Within HSE06 hybrid DFT, Ru5Rh (C2/m) is found to have a mean density of states in a window of roughly ±0.4 eV centred on EF of 0.702 states/eV per atom.
Within vdW-DF, CaLaPt2Ni6B2 (P6/mmm) ((0001) in-plane biaxial strain of +2%) is found to have a mean density of states in a window of roughly ±0.4 eV centred on EF of 0.478 states/eV per atom.
Within DFT-LDA, TaFe3 (Fm-3m) is found to have a mean density of states in a window of roughly ±0.4 eV centred on EF of 0.750 states/eV per atom, a spin polarization around the Fermi energy of -19.62 % and a largest single-site spin moment (m_max) of 2.465 μB.
Within DFT-LDA, In5Ga3As8 (C2/m) (remark: doubtful) is found to have a mean density of states in a window of roughly ±0.4 eV centred on EF of 0.485 states/eV per atom.
Hf2CoIn (P4/mmm) (spin-unpolarized) was studied in HISS, where its mean density of states in a window of roughly ±0.4 eV centred on EF equals 0.577 states/eV per atom.
Within WC, Ca3Mn2N4 (C2/m) (collinear AFM, moments changing sign from one (010) plane to the next) is found to have a mean density of states in a window of roughly ±0.4 eV centred on EF of 0.489 states/eV per atom and a largest single-site spin moment (m_max) of 0.993 μB.
CaPdAgSn2 (F222) (I-4m2 ordering) was studied in r2SCAN meta-GGA, where its mean density of states in a window of roughly ±0.4 eV centred on EF equals 0.434 states/eV per atom.
TiNi3 (R-3m) was studied in r2SCAN meta-GGA, where its mean density of states in a window of roughly ±0.4 eV centred on EF equals 0.332 states/eV per atom and its relative total energy (I4/mmm phase taken as zero) equals -60.34 meV atom⁻¹.
MnFe4Pt3 (Pm) ((001) in-plane biaxial strain of +1%) was studied in HSE06 hybrid DFT, where its mean density of states in a window of roughly ±0.4 eV centred on EF equals 0.330 states/eV per atom and its largest single-site spin moment (m_max) equals 4.008 μB.
Within DFT-LDA, TaW3S7Te (P3m1) is found to have a mean density of states in a window of roughly ±0.4 eV centred on EF of 0.200 states/eV per atom.
Ti4SnSe6Te4 (P3m1) was studied in r2SCAN meta-GGA, where its mean density of states in a window of roughly ±0.4 eV centred on EF equals 0.433 states/eV per atom.
Within N12, PtPdNi2 (R-3m) (spins ferromagnetic) is found to have a mean density of states in a window of roughly ±0.4 eV centred on EF of 1.575 states/eV per atom, a spin polarization around the Fermi energy of -39.05 % and a largest single-site spin moment (m_max) of 0.644 μB.
Within DFT (PBEsol), Ti2NbVO8 (P2/m) ((001) in-plane biaxial strain of +0.5%) is found to have a mean density of states in a window of roughly ±0.4 eV centred on EF of 0.360 states/eV per atom, a spin polarization around the Fermi energy of 69.02 %, a largest single-site spin moment (m_max) of 1.516 μB, an energy relative to the unstrained structure of 0.371 meV atom⁻¹ and an average in-plane stress (tensile positive) of 1.402 GPa.
Within DFT (PBEsol), FeCoSi (Pnma) ((010) in-plane biaxial strain of -1.2%) (remark: doubtful: the cells may be in different spin or electronic states, so their differences needn't come from the stated change) is found to have a mean density of states in a window of roughly ±0.4 eV centred on EF of 1.164 states/eV per atom, a spin polarization around the Fermi energy of -16.08 %, a largest single-site spin moment (m_max) of 0.566 μB, an energy relative to the unstrained structure of 0.369 meV atom⁻¹ and an average in-plane stress (tensile positive) of -4.997 GPa.
MnCo2Al2Ga2 (F222) was studied in LDA (VWN), where its mean density of states in a window of roughly ±0.4 eV centred on EF equals 0.661 states/eV per atom, its spin polarization around the Fermi energy equals -31.54 % and its largest single-site spin moment (m_max) equals 1.361 μB.
In2AlSe4 (I-4) was studied in r2SCAN meta-GGA, where its mean density of states in a window of roughly ±0.4 eV centred on EF equals 0.263 states/eV per atom and its total energy with respect to the I-42m-ordered phase equals 10.83 meV atom⁻¹.